Computed values

| crystal | symmetry | method | energy of mixing from InP and InN in the F-43m structure [meV/atom] |
|---|---|---|---|
| In4PN3 | P-43m | PBE | 122.5 |
| In2PN | P-4m2 | PBE | 144.6 |